First-principles data

When Cs₂Rb₂K₄Pd₃PtTe₈ (space group P1, triclinic) is calculated with HSE, the ρ_calc is 4.985 g/cm³, the avg. NN distance rNN is 3.053 angstrom, the lattice constant a is 9.051 angstrom, the b is 9.078 angstrom, the c lattice constant is 9.121 angstrom and the average distance between Pt and its 4 nearest neighbours is 2.653 angstrom.

We ran r²SCAN on TaW7As8 (space group Cm) and found that its ρ_calc is 12.95 g/cm³, its avg. NN distance rNN is 2.552 angstrom, its lattice constant a is 12.30 angstrom, its b is 6.849 angstrom, its c lattice constant is 8.792 angstrom and its cell angle beta (conventional cell) is 134.3 degrees.

We ran r²SCAN on Ag₇Au₂Cu (space group Pm, monoclinic) and found that its ρ_calc is 11.99 g/cm³, its avg. NN distance rNN is 2.789 angstrom, its lattice constant a is 7.027 angstrom, its b is 2.896 angstrom, its c lattice constant is 8.497 angstrom and its cell angle beta (conventional cell) is 103.8 degrees.

We ran r²SCAN on ZrSnGeSiO₈ (space group Pm, monoclinic) and found that its ρ_calc is 5.791 g/cm³, its avg. NN distance rNN is 1.882 angstrom, its lattice constant a is 4.571 angstrom, its b is 3.006 angstrom, its c lattice constant is 9.156 angstrom and its cell angle beta (conventional cell) is 91.45 degrees.

We ran GGA-PBEsol on BaEuTi₂O₅ (space group I4mm, tetragonal) and found that its ρ_calc is 6.505 g/cm³, its avg. NN distance rNN is 2.117 angstrom, its lattice constant a is 5.563 angstrom, its c lattice constant is 15.34 angstrom, its average distance between Ba and its 8 nearest neighbours is 2.746 angstrom and its average distance between Eu and its 8 nearest neighbours is 2.674 angstrom.

When Sc₆InGaN₈ (space group C2, monoclinic) is calculated with r²SCAN, the ρ_calc is 5.156 g/cm³, the avg. NN distance rNN is 2.217 angstrom, the lattice constant a is 10.98 angstrom, the b is 6.379 angstrom, the c lattice constant is 5.516 angstrom and the cell angle beta (conventional cell) is 109.2 degrees.

When Au₄InSn₂Sb (space group Pmm2, orthorhombic) is calculated with r²SCAN, the ρ_calc is 11.90 g/cm³, the avg. NN distance rNN is 2.806 angstrom, the average distance between In and its 7 nearest neighbours is 2.983 angstrom and the average distance between Sn and its 7 nearest neighbours is 2.993 angstrom.

When MnFe₃Pt₄Ni₅ (space group Cm, monoclinic) is calculated with r²SCAN, the ρ_calc is 12.93 g/cm³, the avg. NN distance rNN is 2.490 angstrom, the lattice constant a is 13.37 angstrom, the b is 3.725 angstrom, the c lattice constant is 9.423 angstrom and the cell angle beta (conventional cell) is 134.8 degrees.